At the HISS level, the (100) face of orthorhombic Fe3N2 (iron nitride) (space group #62) (5.7 Å thin film) shows a theoretical energy gap of 0.00 eV.